First-principles data

## TiB2 [P6/mmm], Rh migration by the interstitial mechanism
r²SCAN results
remark: not checked against measurements; may not be converged with the cell's size
solution energy at the highest saddle point, relative to bulk Rh: 10.39 eV